* a-In-Ga-O (cation ratio In:Ga = 2:1), O atom (bonded to 2 In and 1 Ga at 1.84 to 2.14 Å), defect-free, melt-quenched sample 7: r2SCAN with semicore states (remark: such values missed their lab check; a learned potential made the glass) ¹⁷O quadrupole coupling C_Q (eQV_zz/h) 5.59 MHz
* boron-assisted abstraction IrF$_6$* + B* → IrF$_5$* + BF* on Ir(211) precovered with 3.7 B per nm², slab cell with a surface area of 1.09 nm²: rev-vdW-DF2 (remark: this method missed its lab check on clean surfaces' barriers; the barrier may be too high, as the path starts above the reactants' lowest state) activation barrier from reactants adsorbed at infinite separation 0.66 eV
* a-In-Ga-O (cation ratio In:Ga = 1:2), Ga atom (with a share of the trapped electrons; neighbours O at 1.82, 1.96 and 2.01 Å; nearest metal In at 2.64 Å; 1.63 Å from the defect) at an O vacancy (charge 0; the missing O was bonded to 2 In and 1 Ga; nearest metals Ga at 1.6 Å, In at 1.7 Å, In at 2.7 Å, In at 2.9 Å and Ga at 3.4 Å): r2SCAN ΔSCF (remark: not checked against measurements; a learned potential made the glass) core-electron binding energy shift ΔCEBE of Ga 2p from the Ga mean in the defect-free film -0.42 eV
* Bi adatom at a close-packed Ag(100) step: transition-state theory on PBEsol with r2SCAN+rVV10's prefactor (remark: the same calculation in r2SCAN+rVV10 missed its lab check on barriers) Γ$_{edge}$ per path for hops along the step foot at 25 °C 4.4e+06 s⁻¹, Γ$_{edge}$ per path for hops along the step foot at 100 °C 5.8e+07 s⁻¹, Γ$_{edge}$ per path for hops along the step foot at 250 °C 1.1e+09 s⁻¹, Γ$_{edge}$ per path for hops along the step foot at 400 °C 5.5e+09 s⁻¹
* I-substituted In$_2$O$_3$ (Ia-3, 2.08% of O atoms replaced, dopant density 9.5×10²⁰ cm⁻³), periodic neutral impurities, r2SCAN lattice of the undoped host, spin-orbit coupling neglected: LAK on r2SCAN geometries (remark: not checked against measurements) doping-induced valence band edge shift (aligned at the host cores) -0.044 eV, spectral weight retained by the valence band edge 91 %, I character of the VBM 1.7 %, energy shift of the bottom of the conduction band on doping, with the cores of the host atoms lined up 0.038 eV, unfolded spectral weight of the conduction band minimum 95 %, I contribution to the conduction band minimum 1.3 %
* Ni substituting for Cu at the Σ5 (310)[001] symmetric tilt grain boundary in θ-CuAl2, areal solute density 2.2 atoms/nm²: r2SCAN + Landauer transport (remark: this method missed its lab check on pure metals' clean boundaries; may include another fault beside the boundary; may not be converged) added area-specific resistance vs. the undoped boundary 0.023 fΩ m², resistance-area product 0.526 fΩ m², R̄ 32.7 %, Landauer conductance divided by cross-sectional area 0.6222 ×10¹⁵ S/m²
* t-HfO$_2$ (P42/nmc) doped with N and H at 3.12% and 3.12% of the anion positions, respectively, relaxed lattice, Hf$_{32}$O$_{60}$N$_2$H$_2$ simulation cell: r2SCAN meta-GGA (remark: not checked against measurements; the tetragonal cell is distorted, and is tetragonal only on average) mean electronic dielectric constant 4.83
* Ru(0001) with 1 ML of H in fcc sites, N atom (in a molecule with no bond to the surface; bonded to 2 C and Si; one of 2 alike) of intact adsorbed SiMe2(NMe2)2, coverage = 0.99/nm2: r2SCAN on r2SCAN+rVV10 geometries (remark: at best metastable, as a reacted form is lower) initial-state Bader charge of N (no core hole) -1.48 e
* 4H-SiC, complex of Ga substituting for Si and Be substituting for Si, 4H polytype, charge 0, spin 1/2, on the hexagonal site of Si and the hexagonal site of Si, about C1 symmetry, nucleus: C with 4 Si at 1.87 to 1.91 Å, 3.06 Å from the atom with the most spin: DD-PBE0 on HSE06 geometries (remark: not fully relaxed; probably depends on the cell's size) isotropic ¹³C hyperfine coupling constant 6.29 MHz, ¹³C anisotropic hyperfine parameter b (A∥ = a + 2b) 6.08 MHz, spin density integrated over the atom's Voronoi cell 0.055 electrons
* zinc-blende SiGe (F-43m), Au substituting for Si, an ordered alloy, charge +1, spin 1, about C1 symmetry, nucleus: Si with 4 Ge at 2.38 to 2.41 Å, 3.96 Å from the atom with the most spin, mean of 2 alike: PBEsol on HSE06 geometries (remark: the ground state is unsure) spin density integrated over the atom's Voronoi cell 0.037 electrons
* a-SiO$_2$ with 4.1 F/nm², ligand transfer F* + Zn(CH3)2 → CH3* + ZnF(CH3), which hands CH3 to a top Si atom (originally bonded to 3 O and 1 F), 1.45 nm² slab cell: transition-state theory on ωB97M-V//r2SCAN+rVV10 (remark: r2SCAN+rVV10 missed its lab check on barriers; one patch of a glass that a learned potential made; the surface is metastable, as it has a lower form) log10 of the reaction rate per free site (s⁻¹) from the gas at 1 Torr and 150 °C -13.0, log10 of the reaction rate per free site (s⁻¹) from the gas at 1 Torr and 250 °C -10.3, log10 of the reaction rate per free site (s⁻¹) from the gas at 1 Torr and 350 °C -8.4, log10 of the surface reaction rate constant in s⁻¹ at 150 °C, from the adsorbed state -6.5, log10 of the surface reaction rate constant in s⁻¹ at 250 °C, from the adsorbed state -3.0, log10 of the surface reaction rate constant in s⁻¹ at 350 °C, from the adsorbed state -0.7
* monoclinic HfO$_2$, complex of In substituting for Hf and Al substituting for Hf, -1 charge state, S = 1/2, symmetry close to C1: PBEsol on HSE06 geometries (remark: this charge is never the stable one) spin population summed over all Al atoms 0.00 electrons, spin population summed over all Hf atoms -0.01 electrons, spin population summed over all In atoms 0.01 electrons, spin population summed over all O atoms 1.01 electrons
* MgO, Hf substituting for Mg, charge +1, spin 1/2, about D4h symmetry, nucleus: Mg with 6 O at 2.08 to 2.14 Å, 3.02 Å from the atom with the most spin, mean of 4 alike: r2SCAN on HSE06 geometries magnesium-25 quadrupole coupling constant eQV_zz/h 1.09 MHz, spin density integrated over the atom's Voronoi cell 0.010 electrons
* H interstitial near the interfaces of a HfO$_2$/SiO$_2$/Si(110) gate stack, depth 3.4 Å in Si at interface 1 (top (110) Si face against SiO$_2$), bonded to 2 Si in charge state +1 and to 1 Si in charge state -1: r2SCAN meta-GGA (remark: one site in one model; a metastable level in HSE06; its depth differs with its charge; the same calculation in HSE06 missed its lab check) 0/-1 trap level above the silicon valence band edge 0.69 eV
* otherwise H-terminated Si(110), band of the bend of SiH bonded to three Si (4 modes per cell) beside the reacting site before the step Si2H6(g) → SiH3* + SiH3* (at two bonded surface atoms (bare Ge and bare Ge)), 1.3 nm² per periodic cell: rev-vdW-DF2 (remark: not checked against measurements) IR intensity per cell from the dynamic dipole normal to the surface 2.3 km/mol
* β-Si3N4(0001) with 6.0 NH2 and 6.0 NH per nm², reaction N-H* + BMe3 → N-BMe2* + CH4 (first ligand exchange), 1.50 nm² cell: transition-state theory on HSE06-D3(BJ)//r2SCAN+rVV10 with a CCSD(T) cluster correction (remark: r2SCAN+rVV10 missed its lab check on barriers) base-10 logarithm of the forward reaction rate constant (s⁻¹) from the adsorbed complex at 300 °C -0.8, base-10 logarithm of the forward reaction rate constant (s⁻¹) from the adsorbed complex at 400 °C 1.4